Simulation summary

Crystal  Space group  Functional  Remark  Result  expt.
Mg3AuN  Pm-3m, cubic  DFT (r2SCAN)  metallic, and in good metals electrons carry most of the heat  electronic thermal conductivity from the Wiedemann–Franz law at 300 K 58 W m⁻¹ K⁻¹; Pugh's ratio B/G 1.73; longitudinal acoustic velocity 5.15 km s⁻¹; vt 2.94 km s⁻¹; vm 3.27 km s⁻¹; Debye temperature 393 K; glass limit of κ_lat 1.0 W m⁻¹ K⁻¹  -
Sr2ZnAl3  Cm, monoclinic  DFT (r2SCAN)  metallic, and in good metals electrons carry most of the heat  κe at 300 K (Wiedemann–Franz, PBEsol) 21 W m⁻¹ K⁻¹; Pugh's ratio B/G 1.31; longitudinal acoustic velocity 5.03 km s⁻¹; vt 3.09 km s⁻¹; vm 3.41 km s⁻¹; Debye temperature 349 K; glass limit of κ_lat 0.74 W m⁻¹ K⁻¹  -
LaMgPd2Ge2  P-3m1, trigonal  DFT (r2SCAN)  metallic, and in good metals electrons carry most of the heat  electronic thermal conductivity from the Wiedemann–Franz law at 300 K 14 W m⁻¹ K⁻¹; Pugh's ratio B/G 2.34; longitudinal acoustic velocity 4.62 km s⁻¹; vt 2.41 km s⁻¹; vm 2.69 km s⁻¹; Debye temperature 298 K; glass limit of κ_lat 0.72 W m⁻¹ K⁻¹  -
MgNiCuSn  F-43m, cubic  DFT (r2SCAN)  metallic, and in good metals electrons carry most of the heat  electronic thermal conductivity from the Wiedemann–Franz law at 300 K 73 W m⁻¹ K⁻¹; Pugh's ratio B/G 2.50; longitudinal acoustic velocity 4.82 km s⁻¹; vt 2.46 km s⁻¹; vm 2.76 km s⁻¹; Debye temperature 333 K; glass limit of κ_lat 0.89 W m⁻¹ K⁻¹  -
Rh2TiAl  I4/mmm  DFT (r2SCAN)  metallic, and in good metals electrons carry most of the heat  κe at 300 K (Wiedemann–Franz, PBEsol) 26 W m⁻¹ K⁻¹; Pugh's ratio B/G 2.17; longitudinal acoustic velocity 6.46 km s⁻¹; vt 3.45 km s⁻¹; vm 3.86 km s⁻¹; Debye temperature 476 K; glass limit of κ_lat 1.3 W m⁻¹ K⁻¹  -
YAlGe  Cmcm, orthorhombic  DFT (r2SCAN)  metallic, and in good metals electrons carry most of the heat  electronic thermal conductivity from the Wiedemann–Franz law at 300 K 40 W m⁻¹ K⁻¹; Pugh's ratio B/G 1.42; longitudinal acoustic velocity 5.75 km s⁻¹; vt 3.46 km s⁻¹; vm 3.83 km s⁻¹; Debye temperature 418 K; glass limit of κ_lat 0.95 W m⁻¹ K⁻¹  -
TiIr  Cmmm  DFT (r2SCAN)  metallic, and in good metals electrons carry most of the heat  electronic thermal conductivity from the Wiedemann–Franz law at 300 K 25 W m⁻¹ K⁻¹; Pugh's ratio B/G 2.96; longitudinal acoustic velocity 5.11 km s⁻¹; vt 2.47 km s⁻¹; vm 2.78 km s⁻¹; Debye temperature 336 K; glass limit of κ_lat 0.93 W m⁻¹ K⁻¹  -
Sc4C2SbSe  P-6m2, hexagonal  DFT (r2SCAN)  metallic, and in good metals electrons carry most of the heat  electron thermal conductivity at 300 K via the Wiedemann–Franz relation (PBEsol including spin–orbit interaction) 12 W m⁻¹ K⁻¹; Pugh's ratio B/G 1.53; longitudinal acoustic velocity 6.61 km s⁻¹; vt 3.91 km s⁻¹; vm 4.33 km s⁻¹; Debye temperature 499 K; glass limit of κ_lat 1.2 W m⁻¹ K⁻¹  -
YScIn6  P4/mmm, tetragonal  DFT (r2SCAN)  metallic, and in good metals electrons carry most of the heat  electronic thermal conductivity from the Wiedemann–Franz law at 300 K 47 W m⁻¹ K⁻¹; Pugh's ratio B/G 2.38; longitudinal acoustic velocity 3.66 km s⁻¹; vt 1.90 km s⁻¹; vm 2.13 km s⁻¹; Debye temperature 220 K; glass limit of κ_lat 0.50 W m⁻¹ K⁻¹  -
Cu3AsSe4  P-43m  DFT (r2SCAN)  metallic, and in good metals electrons carry most of the heat  electronic thermal conductivity from the Wiedemann–Franz law at 300 K 16 W m⁻¹ K⁻¹; Pugh's ratio B/G 3.18; longitudinal acoustic velocity 4.16 km s⁻¹; vt 1.96 km s⁻¹; vm 2.20 km s⁻¹; Debye temperature 236 K; glass limit of κ_lat 0.58 W m⁻¹ K⁻¹  Cu3AsSe4 (I-42m): longitudinal speed of sound 3.5 km/s (298 K, ultrasound), transverse speed of sound 2.1 km/s (298 K, ultrasound); Cu3AsSe4 (sphalerite, F-43m): Debye temperature 169 K
VW2Si6  C222, orthorhombic  DFT (r2SCAN)  metallic, and in good metals electrons carry most of the heat  electronic thermal conductivity from the Wiedemann–Franz law at 300 K 23 W m⁻¹ K⁻¹; Pugh's ratio B/G 1.27; longitudinal acoustic velocity 7.39 km s⁻¹; vt 4.58 km s⁻¹; vm 5.05 km s⁻¹; Debye temperature 638 K; glass limit of κ_lat 1.7 W m⁻¹ K⁻¹  -
EuMgPd  Pnma, orthorhombic  DFT (r2SCAN)  metallic, and in good metals electrons carry most of the heat  κe at 300 K (Wiedemann–Franz, PBEsol) 43 W m⁻¹ K⁻¹; Pugh's ratio B/G 2.34; longitudinal acoustic velocity 3.53 km s⁻¹; vt 1.84 km s⁻¹; vm 2.06 km s⁻¹; Debye temperature 214 K; glass limit of κ_lat 0.49 W m⁻¹ K⁻¹  -